Computed values

Calculations on BaTi3Sb5 in P6/mmm (element: Ba) with a learned potential, harmonic, on a structure that the potential relaxed and DFT didn't yield a frequency of the softest zone-centre optic mode with a machine-learning interatomic potential (negative when imaginary) of 32 1/cm, a highest Γ-point phonon frequency without LO-TO splitting (machine-learning potential) of 304 1/cm, a minimum phonon frequency over cell-doubling q-points with a machine-learned interatomic potential (negative values denote imaginary frequencies) of -19 1/cm, a MLIP minimum phonon frequency ω_min (negative if imaginary, otherwise 0) of -22 1/cm and a highest phonon frequency from a machine-learned interatomic potential of 304 1/cm.

Calculations on Ba2IrNbO6 in Fm-3m with PET-MAD, harmonic (on a structure that the potential relaxed and DFT didn't) yield a frequency of the softest zone-centre optic mode with a machine-learning interatomic potential (negative when imaginary) of 123 1/cm, a highest Γ-point phonon frequency without LO-TO splitting (machine-learning potential) of 756 1/cm, a minimum phonon frequency over cell-doubling q-points with a machine-learned interatomic potential (negative values denote imaginary frequencies) of 89 1/cm, a MLIP minimum phonon frequency ω_min (negative if imaginary, otherwise 0) of 0 1/cm, a highest phonon frequency from a machine-learned interatomic potential of 770 1/cm and an average vibrational frequency calculated with a machine-learned force field of 309 1/cm.

With PET-MAD, harmonic (on a structure that the potential relaxed and DFT didn't), we obtain for AgCuIn2I4 in I-42m (element: Cu) a frequency of the softest zone-centre optic mode with a machine-learning interatomic potential (negative when imaginary) of 8 1/cm, a highest Γ-point phonon frequency without LO-TO splitting (machine-learning potential) of 138 1/cm, a minimum phonon frequency over cell-doubling q-points with a machine-learned interatomic potential (negative values denote imaginary frequencies) of 6 1/cm, a MLIP minimum phonon frequency ω_min (negative if imaginary, otherwise 0) of 0 1/cm, a highest phonon frequency from a machine-learned interatomic potential of 138 1/cm and an average vibrational frequency calculated with a machine-learned force field of 62 1/cm.

Calculations on YCu2Zn3 in P6/mmm (element: Y) with a learned potential, harmonic, on a structure that the potential relaxed and DFT didn't yield a frequency of the softest zone-centre optic mode with a machine-learning interatomic potential (negative when imaginary) of 78 1/cm, a highest Γ-point phonon frequency without LO-TO splitting (machine-learning potential) of 267 1/cm, a minimum phonon frequency over cell-doubling q-points with a machine-learned interatomic potential (negative values denote imaginary frequencies) of 71 1/cm, a MLIP minimum phonon frequency ω_min (negative if imaginary, otherwise 0) of 0 1/cm, a highest phonon frequency from a machine-learned interatomic potential of 287 1/cm and an average vibrational frequency calculated with a machine-learned force field of 144 1/cm.

With a learned potential, harmonic, on a structure that the potential relaxed and DFT didn't, we obtain for Sr2PbN in R-3m (element: Pb) a frequency of the softest zone-centre optic mode with a machine-learning interatomic potential (negative when imaginary) of 38 1/cm, a highest Γ-point phonon frequency without LO-TO splitting (machine-learning potential) of 409 1/cm, a minimum phonon frequency over cell-doubling q-points with a machine-learned interatomic potential (negative values denote imaginary frequencies) of -43 1/cm, a MLIP minimum phonon frequency ω_min (negative if imaginary, otherwise 0) of -43 1/cm and a highest phonon frequency from a machine-learned interatomic potential of 438 1/cm.

With PET-MAD, harmonic (on a structure that the potential relaxed and DFT didn't), we obtain for Li8SrSi in R-3m (element: Sr) a frequency of the softest zone-centre optic mode with a machine-learning interatomic potential (negative when imaginary) of 20 1/cm, a highest Γ-point phonon frequency without LO-TO splitting (machine-learning potential) of 436 1/cm, a minimum phonon frequency over cell-doubling q-points with a machine-learned interatomic potential (negative values denote imaginary frequencies) of 14 1/cm, a MLIP minimum phonon frequency ω_min (negative if imaginary, otherwise 0) of 0 1/cm, a highest phonon frequency from a machine-learned interatomic potential of 460 1/cm and an average vibrational frequency calculated with a machine-learned force field of 239 1/cm.

Calculations on BaBe2Sb2 in P-3m1 (element: Sb) with a learned potential, harmonic, on a structure that the potential relaxed and DFT didn't yield a frequency of the softest zone-centre optic mode with a machine-learning interatomic potential (negative when imaginary) of 33 1/cm, a highest Γ-point phonon frequency without LO-TO splitting (machine-learning potential) of 400 1/cm, a minimum phonon frequency over cell-doubling q-points with a machine-learned interatomic potential (negative values denote imaginary frequencies) of -26 1/cm, a MLIP minimum phonon frequency ω_min (negative if imaginary, otherwise 0) of -26 1/cm and a highest phonon frequency from a machine-learned interatomic potential of 423 1/cm.

Calculations on Na2MgSiS4 in Pc with a learned potential, harmonic, on a structure that the potential relaxed and DFT didn't yield a frequency of the softest zone-centre optic mode with a machine-learning interatomic potential (negative when imaginary) of 67 1/cm, a highest Γ-point phonon frequency without LO-TO splitting (machine-learning potential) of 560 1/cm, a minimum phonon frequency over cell-doubling q-points with a machine-learned interatomic potential (negative values denote imaginary frequencies) of -23 1/cm, a MLIP minimum phonon frequency ω_min (negative if imaginary, otherwise 0) of -23 1/cm and a highest phonon frequency from a machine-learned interatomic potential of 582 1/cm.

With a learned potential, harmonic, on a structure that the potential relaxed and DFT didn't, we obtain for CsClF in I4/mmm a frequency of the softest zone-centre optic mode with a machine-learning interatomic potential (negative when imaginary) of 36 1/cm, a highest Γ-point phonon frequency without LO-TO splitting (machine-learning potential) of 481 1/cm, a minimum phonon frequency over cell-doubling q-points with a machine-learned interatomic potential (negative values denote imaginary frequencies) of 15 1/cm, a MLIP minimum phonon frequency ω_min (negative if imaginary, otherwise 0) of 0 1/cm, a highest phonon frequency from a machine-learned interatomic potential of 482 1/cm and an average vibrational frequency calculated with a machine-learned force field of 137 1/cm.

Calculations on K2BaBiH in P4/mmm (element: Ba) with PET-MAD, harmonic (on a structure that the potential relaxed and DFT didn't) yield a frequency of the softest zone-centre optic mode with a machine-learning interatomic potential (negative when imaginary) of 53 1/cm, a highest Γ-point phonon frequency without LO-TO splitting (machine-learning potential) of 753 1/cm, a minimum phonon frequency over cell-doubling q-points with a machine-learned interatomic potential (negative values denote imaginary frequencies) of -24 1/cm, a MLIP minimum phonon frequency ω_min (negative if imaginary, otherwise 0) of -24 1/cm and a highest phonon frequency from a machine-learned interatomic potential of 833 1/cm.

With a learned potential, harmonic, on a structure that the potential relaxed and DFT didn't, we obtain for Cs2CN4 in Pnma a frequency of the softest zone-centre optic mode with a machine-learning interatomic potential (negative when imaginary) of 19 1/cm, a highest Γ-point phonon frequency without LO-TO splitting (machine-learning potential) of 2095 1/cm, a minimum phonon frequency over cell-doubling q-points with a machine-learned interatomic potential (negative values denote imaginary frequencies) of 10 1/cm, a MLIP minimum phonon frequency ω_min (negative if imaginary, otherwise 0) of 0 1/cm, a highest phonon frequency from a machine-learned interatomic potential of 2114 1/cm and an average vibrational frequency calculated with a machine-learned force field of 399 1/cm.

Calculations on LuRu3B2 in P6/mmm with a learned potential, harmonic, on a structure that the potential relaxed and DFT didn't yield a frequency of the softest zone-centre optic mode with a machine-learning interatomic potential (negative when imaginary) of -34 1/cm, a highest Γ-point phonon frequency without LO-TO splitting (machine-learning potential) of 647 1/cm, a minimum phonon frequency over cell-doubling q-points with a machine-learned interatomic potential (negative values denote imaginary frequencies) of 28 1/cm, a MLIP minimum phonon frequency ω_min (negative if imaginary, otherwise 0) of -34 1/cm and a highest phonon frequency from a machine-learned interatomic potential of 719 1/cm.

With a learned potential, harmonic, on a structure that the potential relaxed and DFT didn't, we obtain for K2TlCl3 in P4/mmm a frequency of the softest zone-centre optic mode with a machine-learning interatomic potential (negative when imaginary) of 23 1/cm, a highest Γ-point phonon frequency without LO-TO splitting (machine-learning potential) of 196 1/cm, a minimum phonon frequency over cell-doubling q-points with a machine-learned interatomic potential (negative values denote imaginary frequencies) of 9 1/cm, a MLIP minimum phonon frequency ω_min (negative if imaginary, otherwise 0) of 0 1/cm, a highest phonon frequency from a machine-learned interatomic potential of 207 1/cm and an average vibrational frequency calculated with a machine-learned force field of 105 1/cm.

With PET-MAD, harmonic (on a structure that the potential relaxed and DFT didn't), we obtain for rock-salt ScS in Fm-3m a frequency of the softest zone-centre optic mode with a machine-learning interatomic potential (negative when imaginary) of 324 1/cm, a highest Γ-point phonon frequency without LO-TO splitting (machine-learning potential) of 324 1/cm, a minimum phonon frequency over cell-doubling q-points with a machine-learned interatomic potential (negative values denote imaginary frequencies) of 116 1/cm, a MLIP minimum phonon frequency ω_min (negative if imaginary, otherwise 0) of 0 1/cm, a highest phonon frequency from a machine-learned interatomic potential of 328 1/cm and an average vibrational frequency calculated with a machine-learned force field of 221 1/cm.

Calculations on RbWO4H in P21/c with a learned potential, harmonic, on a structure that the potential relaxed and DFT didn't yield a frequency of the softest zone-centre optic mode with a machine-learning interatomic potential (negative when imaginary) of 32 1/cm, a highest Γ-point phonon frequency without LO-TO splitting (machine-learning potential) of 3499 1/cm, a minimum phonon frequency over cell-doubling q-points with a machine-learned interatomic potential (negative values denote imaginary frequencies) of -52 1/cm, a MLIP minimum phonon frequency ω_min (negative if imaginary, otherwise 0) of -52 1/cm and a highest phonon frequency from a machine-learned interatomic potential of 3500 1/cm.

Calculations on LiBH4 in I-4 with a learned potential, harmonic, on a structure that the potential relaxed and DFT didn't yield a frequency of the softest zone-centre optic mode with a machine-learning interatomic potential (negative when imaginary) of 93 1/cm, a highest Γ-point phonon frequency without LO-TO splitting (machine-learning potential) of 2454 1/cm, a minimum phonon frequency over cell-doubling q-points with a machine-learned interatomic potential (negative values denote imaginary frequencies) of -164 1/cm, a MLIP minimum phonon frequency ω_min (negative if imaginary, otherwise 0) of -164 1/cm and a highest phonon frequency from a machine-learned interatomic potential of 2485 1/cm.